Calculated properties

orthorhombic Fe5 Hf3 Nb2 Sb5 (space group No. 44)
functional: r2SCAN
bulk modulus B: 138 GPa